Computed values

At the r2SCAN level, Ta4Al5 in I4/mmm shows an unscreened intraband plasma energy of 4.12 eV, a lowest principal unscreened plasma frequency of 3.47 eV, a lowest plasmon energy ħω_pl of 19.18 eV, a solar absorptance αs (opaque) of 42 %, a luminous transmittance of a 10 nm thick film of 26 % and a hyperbolic bandwidth of 0.00 eV. According to r2SCAN, rhombohedral BiS₂Ti in No. 166 has an unscreened intraband plasma energy of 5.35 eV, a lowest principal unscreened plasma frequency of 4.13 eV, a lowest plasmon energy ħω_pl of 7.51 eV, a localised surface plasmon Q factor (−ε1/ε2) for 633 nm light of 0.21, a solar absorptance αs (opaque) of 42 % and a luminous transmittance of a 10 nm thick film of 45 %.